With PBEsol on rescaled r2SCAN geometries, we obtain for a free-standing [100] nanowire (d = 1.21 nm) of Rh (rhodium) (Fm3̄m) (32 atoms per period) (remark: functionals differ widely on its moments) a highest atom-resolved magnetic moment of 0.00 μB. Calculations on an O vacancy with added NH near the interface of amorphous SiO₂ on amorphous InGaZnO₄ (1.3 Å deep in a-InGaZnO₄, measured from interface 1) with hybrid DFT (HSE06) (remark: one site in one model; this method missed its lab check) yield an isotropic N-14 hyperfine coupling constant of the atom with the largest spin density, charge state +1 of 34.8 MHz.